DFT results

crystal, case, method, remark, result
otherwise H-covered Si(001)-2×1, "reaction SiHCl* → Si* + HCl(g) (elimination from an adsorbed fragment; the group's Cl leaves with one of its own H atoms) bridging neighbouring atoms of two dimers in one row (Si and Si), 2.36 nm² cell", transition-state theory on rev-vdW-DF2//r2SCAN+rVV10, not checked against measurements; the reference surface relaxed to a lower form, common logarithm of the reaction rate constant over the barrier (s⁻¹) at T = 400 °C -2.7; common logarithm of the reaction rate constant over the barrier (s⁻¹) at T = 600 °C 1.1; common logarithm of the reaction rate constant over the barrier (s⁻¹) at T = 800 °C 3.5; common logarithm of the reaction rate constant over the barrier (s⁻¹) at T = 1000 °C 5.1
hydroxylated α-cristobalite SiO2(101) with 4.9 single silanols per nm², "reaction O-SiMe3* + O3 → O-SiMe2(OOOMe)* (oxidant's insertion; following O-H* + SiMe3(NMe2) → O-SiMe3* + HNMe2; the grafted Si is bonded to one O of the surface), 1.63 nm² cell", transition-state theory on rev-vdW-DF2//r2SCAN+rVV10, not checked against measurements; one determinant describes ozone poorly, "log10 k (s⁻¹) for barrier crossing from the adsorbed state, 300 °C 2.0; log10 k (s⁻¹) for barrier crossing from the adsorbed state, 400 °C 3.4"